Simulation summary

formula & space group & system & theory & result \\
\hline
Ti$_{3}$Se$_{5}$Te & R3, no. 146 & - & N12 & calculated band gap 0.00 eV \\
lithium metaantimonate & R-3c, no. 167 & - & r2SCAN & bulk modulus 166 GPa \\
Sn3Br4I2 & P-3m1 & -1% biaxial strain in the (0001) plane & r2SCAN & calculated smallest direct gap 2.120 eV \\
Pb$_{2}$BiNbO$_{6}$ (lead bismuth niobium oxide) & C2/m, no. 12 & - & HSE06 & calculated smallest direct gap 2.862 eV \\